DFT results

near-interface V_Si at SiO2/4H-SiC(1-100), on the 4H-SiC side, 3.8 Å from interface 2, site with 4 C nearest neighbors / HISS (remark: one site in one model; a metastable level in HSE06; the defect moves or rebonds away from this site; the same calculation in HSE06 missed its lab check) / 0/-1 trap level above the valence band edge of 4H-SiC: 2.44 eV